First-principles data

compound; system; functional; remark; result
a-SiO₂ with a surface OH coverage of 4.1 per nm²; "reaction O-H* + Ru(cymene)(chd) → O-Ru(chd)(cymene·H)* (Ru(cymene)(chd) = (1,3-cyclohexadiene)(p-cymene)ruthenium) at a full inhibitor layer of acetic acid (bound by AcOH + OH* → C2H3O2* + H2O; 3.4 per nm²), less one molecule per cell,, 1.45 nm² slab cell, gas phase at 10 Pa"; transition-state theory on HSE06-D3(BJ)//r²SCAN+rVV10; "not checked against measurements; an unconfirmed saddle; one patch of a glass that a learned potential made; the slab has a lower form; with estimated vibrations"; log10[k(250 °C)/s⁻¹] for the adsorbed precursor state reacting -8.9
Si(100)-(2×1), with one H on each dimer atom; reaction Si-H* + Hf(NEtMe)4 → Si-NEtMe* + HfH(NEtMe)3 (Hf(NEtMe)4 = tetrakis(ethylmethylamido)hafnium), 1.18 nm² cell, gas at 10 Pa; transition-state theory on ωB97M-V//r²SCAN+rVV10; "r2SCAN+rVV10 missed its lab check on sticking probabilities; a higher saddle may lie on the way; an unconfirmed saddle; crowded by its periodic images; from a constrained structure, not a true saddle; with estimated vibrations"; log10[k(250 °C)/s⁻¹] for the adsorbed precursor state reacting 0.6
a-HfO₂ with a surface OH coverage of 6.7 per nm²; "reaction [C6H6N]* + HfCl4 → Cl* + [C6H6N]HfCl3 at a full inhibitor layer of aniline (bound by aniline + OH* → C6H6N* + H2O; 4.2 per nm²), 1.19 nm² slab cell, gas phase at 10 Pa"; transition-state theory on ωB97M-V//r²SCAN+rVV10; "not checked against measurements; from a constrained structure, not a true saddle; one patch of a glass that a learned potential made; with estimated vibrations"; log10[k(250 °C)/s⁻¹] for the adsorbed precursor state reacting 2.4
amorphous Si₃N₄ with 4.3 NH₂ and 4.3 NH per 100 Å² of surface; reaction N-H* + SiH(NMe2)3 → N-Si(NMe2)3* + H2 (SiH(NMe2)3 = tris(dimethylamino)silane), 1.16 nm² slab cell, gas phase at 10 Pa; transition-state theory on HSE06-D3(BJ)//r²SCAN+rVV10; "r2SCAN+rVV10 missed its lab check on sticking probabilities; its edge-sharing tetrahedra may be unusually reactive; one patch of a glass that a learned potential made; the adsorbed and transition states count from slightly different forms of the surface; the slab has a lower form; with estimated vibrations"; log10[k(250 °C)/s⁻¹] for the adsorbed precursor state reacting -5.5
a-Al₂O₃ with a surface OH coverage of 7.2 per nm²; "reaction Mo(CO)6 → Mo(CO)5* + CO at a full inhibitor layer of acetic acid (bound by AcOH + OH* → C2H3O2* + H2O; 5.4 per nm²), 1.11 nm² slab cell, gas phase at 10 Pa"; transition-state theory on optB88-vdW//r²SCAN+rVV10; "not checked against measurements; a surface atom is drawn up, over an unknown barrier; an unconfirmed saddle; one patch of a glass that a learned potential made; the reference layer relaxed to a lower form; the slab has a lower form; with estimated vibrations"; log10[k(250 °C)/s⁻¹] for the adsorbed precursor state reacting -12.1
pristine Cu(111); "reaction [C4H9S]* + SiH2I2 → I* + [C4H9S]SiH2I* at a full inhibitor layer of butanethiol (bound by BuSH → C4H9S* + ½ H2; 6.1 per nm²), 1.48 nm² slab cell, gas phase at 10 Pa"; transition-state theory on optB88-vdW//r²SCAN+rVV10; "not checked against measurements; a higher saddle may lie on the way; an inhibitor lifts off the surface, over an unknown barrier; from a constrained structure, not a true saddle; includes a rearrangement of the surface; the top may be a constrained point on the way into the layer; with estimated vibrations"; log10[k(400 °C)/s⁻¹] for the adsorbed precursor state reacting -3.7
amorphous TiO2 with 4.1 OH per nm²; "reaction O-H* + MoCl5 → O-MoCl4* + HCl at a full inhibitor layer of butanethiol (bound by BuSH + OH* → C4H9S* + H2O; 2.7 per nm²), 1.46 nm² cell, gas at 10 Pa"; transition-state theory on optB88-vdW//r²SCAN+rVV10; "not checked against measurements; a lower path may exist; an unconfirmed saddle; one patch of a glass that a learned potential made; with estimated vibrations"; log10[k(400 °C)/s⁻¹] for the adsorbed precursor state reacting 1.7
bare Mo(110); "reaction Mo(NtBu)2(NMe2)2 → Mo(NtBu)(NMe2)2* + NtBu* (Mo(NtBu)2(NMe2)2 = bis(tert-butylimido)bis(dimethylamido)molybdenum) at a full inhibitor layer of butylphosphonic acid (bound by BuPO3H2 → PC4H10O3* + ½ H2; 5.9 per nm²), 1.54 nm² cell, gas at 10 Pa"; transition-state theory on optB88-vdW//r²SCAN+rVV10; "not checked against measurements; a structure isn't fully relaxed; a surface atom is drawn up, over an unknown barrier; from a constrained structure, not a true saddle; its electronic state is in doubt; with estimated vibrations"; log10[k(250 °C)/s⁻¹] for the adsorbed precursor state reacting -62.3
pristine Ru(0001); "reaction [C6H15O3Si]* + Hf(NEtMe)4 → NEtMe* + [C6H15O3Si]Hf(NEtMe)3* (Hf(NEtMe)4 = tetrakis(ethylmethylamido)hafnium) at a full inhibitor layer of trimethoxy(propyl)silane (bound by Si(nPr)(OMe)3 → SiC6H15O3* + ½ H2; 1.9 per nm²), 1.57 nm² slab cell, gas phase at 10 Pa"; transition-state theory on rev-vdW-DF2//r²SCAN+rVV10; "not checked against measurements; with estimated vibrations"; log10[k(250 °C)/s⁻¹] for the adsorbed precursor state reacting -16.8
pristine W(110); "reaction Hf(NMe2)4 → Hf(NMe2)3* + NMe2* (Hf(NMe2)4 = tetrakis(dimethylamido)hafnium) at a full inhibitor layer of (diethylamino)trimethylsilane (bound by SiMe3(NEt2) → SiC7H18N* + ½ H2; 2.0 per nm²), 1.48 nm² slab cell, gas phase at 10 Pa"; transition-state theory on rev-vdW-DF2//r²SCAN+rVV10; "not checked against measurements; an unconfirmed saddle; its electronic state is in doubt; other bonds change too; the inhibitors move aside, over an unknown barrier; with estimated vibrations"; log10[k(250 °C)/s⁻¹] for the adsorbed precursor state reacting -12.6
amorphous Ta₂O₅ (4.7 OH/nm²) after dissociative adsorption of MoCl₅ to MoCl₄* and Cl* (one surface O transferred to Mo in the relaxed product); reaction MoOCl4* + H2 → MoHCl4(OH)*, 1.27 nm² slab cell, gas phase at 10 Pa; transition-state theory on rev-vdW-DF2//r²SCAN+rVV10; "not checked against measurements; a higher saddle may lie on the way; one patch of a glass that a learned potential made; the precursor's own reaction is doubtful; the reference surface relaxed to a lower form; the slab has a lower form; with estimated vibrations"; log10[k(250 °C)/s⁻¹] for the adsorbed precursor state reacting -7.3
pristine (100) surface of TiN; reaction Hf(NMe2)4 → Hf(NMe2)3* + NMe2* (Hf(NMe2)4 = tetrakis(dimethylamido)hafnium), 1.16 nm² slab cell, gas phase at 10 Pa; transition-state theory on rev-vdW-DF2//r²SCAN+rVV10; "this method missed its lab check on sticking probabilities; crowded by its periodic images; with estimated vibrations"; log10[k(250 °C)/s⁻¹] for the adsorbed precursor state reacting 1.4
hydroxylated monoclinic ZrO2(-111), with 4.5 bridging OH per nm², carrying the product of O-H* + RuCp2 → O-Ru(C5H5)* + CpH; reaction Ru(C5H5)* + H2 → RuH* + CpH, 1.33 nm² slab cell, gas phase at 10 Pa; transition-state theory on optB88-vdW//r²SCAN+rVV10; "not checked against measurements; a lower path may exist; the precursor's own reaction is doubtful; with estimated vibrations"; log10[k(250 °C)/s⁻¹] for the adsorbed precursor state reacting -9.6